First-principles data

cubic AlRu in Pm-3m, No. 221, tin atoms randomly occupying aluminum lattice sites, Al-site fraction 24%, overall site fraction 11.8/100, no phonons, direction-averaged
functional: LDA + Kubo-Greenwood on PBEsol geometries
remark: the extrapolation to zero broadening is over 20% unsure
residual (zero-temperature) resistivity: 2.8 μΩ-cm
residual electrical resistivity normalized by defect concentration: 0.24 μΩ cm per % of sites

cubic AlNi in Pm-3m, No. 221, magnesium atoms randomly occupying aluminum lattice sites, Al-site fraction 50%, overall site fraction 25.0/100, no phonons, direction-averaged
functional: PBEsol + Kubo-Greenwood
residual (zero-temperature) resistivity: 9.3 μΩ-cm
residual electrical resistivity normalized by defect concentration: 0.37 μΩ cm per % of sites

Al in Fm-3m, randomly placed Cu atoms on Al sites, 5.8 per 100 lattice sites, atoms at rest, averaged over directions
functional: PBEsol + Kubo-Greenwood
residual (zero-temperature) resistivity: 3.5 μΩ-cm
residual electrical resistivity normalized by defect concentration: 0.61 μΩ cm per % of sites

Ru in P63/mmc, randomly placed Mo atoms on Ru sites, 12.0 per 100 lattice sites, atoms at rest, averaged over directions
functional: LDA + Kubo-Greenwood on PBEsol geometries
residual (zero-temperature) resistivity: 14.8 μΩ-cm
residual electrical resistivity normalized by defect concentration: 1.2 μΩ cm per % of sites